When Fm-3m PbSe(110) on Pnma SrTa2O6(001) is calculated with r²SCAN+rVV10, the work of separation W_sep is 0.59 J m-2, the shortest film–substrate distance is 2.60 Å and the interface dipole Δ is 0.44 eV.
We ran r²SCAN+rVV10 on a film of hexagonal Hf3Al3C5(0001) on orthorhombic Co2Si(001) and found that its work of separation W_sep is 3.36 J m-2, its shortest film–substrate distance is 2.22 Å and its CPD is -1.86 eV.
We ran r²SCAN+rVV10 on a film of tetragonal BaTiO3(110) on monoclinic Pb2O3(100) and found that its work of separation W_sep is 0.85 J m-2, its shortest film–substrate distance is 2.56 Å and its interface dipole Δ is -0.33 eV.
When a film of cubic Ta3Al2C(100) on orthorhombic Co2Si(100) is calculated with r²SCAN+rVV10, the work of separation W_sep is 5.72 J m-2, the shortest film–substrate distance is 1.88 Å and the CPD is 0.08 eV.
When a film of orthorhombic Sb2S3(101) on rhombohedral Sr2NI(10-11) is calculated with r²SCAN+rVV10, the work of separation W_sep is 0.56 J m-2, the shortest film–substrate distance is 1.69 Å and the interface dipole Δ is 1.28 eV.
When the HfNBr homobilayer (parent space group 59) is calculated with r²SCAN+rVV10, the ideal work of separation is 0.228 J m-2, the ks is 16.3 GPa/nm and the interlayer gap between outermost atomic planes is 2.786 Å.
When a film of cubic TiIr3(110) on cubic TbMg(110) is calculated with r²SCAN+rVV10, the work of separation W_sep is 4.70 J m-2, the shortest film–substrate distance is 2.69 Å and the CPD is 1.04 eV.
When a film of orthorhombic RuB2(110) on orthorhombic Pb2OClF(001) is calculated with r²SCAN+rVV10 (remark: this method failed a lab check: work of separation), the work of separation W_sep is 0.99 J m-2.
When P-6m2 NbN(10-10) on Pnma PtSi(100) is calculated with r²SCAN+rVV10, the work of separation W_sep is 2.01 J m-2, the shortest film–substrate distance is 1.73 Å and the CPD is 0.43 eV.
We ran r²SCAN+rVV10 on Pm-3m HfRu(110) on P63/mmc La(0001) and found that its work of separation W_sep is 2.90 J m-2, its shortest film–substrate distance is 2.55 Å and its CPD is 1.03 eV.
We ran r²SCAN+rVV10 on Ir(001) on O-ended PtCoO2(01−11) (delafossite structure) and found that its work of separation W_sep is 2.95 J m-2, its work of adhesion (capped at twice the metal surface energy) is 2.95 J m-2, its Young's contact angle is 100 ° and its equilibrium interfacial distance d0 is 1.48 Å.
We ran r²SCAN+rVV10 on a film of cubic BaF2(111) on monoclinic Bi2In4S9(001) and found that its work of separation W_sep is 0.51 J m-2, its shortest film–substrate distance is 2.14 Å and its interface dipole Δ is -1.24 eV.
When a film of cubic CdTe(110) on orthorhombic CaTiO3(001) is calculated with r²SCAN+rVV10, the work of separation W_sep is 0.38 J m-2, the shortest film–substrate distance is 2.25 Å and the interface dipole Δ is 0.70 eV.
We ran r²SCAN+rVV10 on a film of cubic Nb3Sn(111) on hexagonal Pt2Si3(0001) and found that its work of separation W_sep is 4.01 J m-2, its shortest film–substrate distance is 2.69 Å and its CPD is -0.66 eV.
We ran r²SCAN+rVV10 on a film of cubic GaP(111)B on cubic GaAs(111)A, coincidence cell 3 and found that its ideal work of separation is 2.66 J m-2, its shortest cross-interface distance d_min is 2.36 Å and its interface dipole Δ is 0.53 eV.
We ran r²SCAN+rVV10 on Im-3m Li(110) on P3121 BeF2(10-10) (remark: this method failed a lab check: work of separation) and found that its work of separation W_sep is 0.81 J m-2.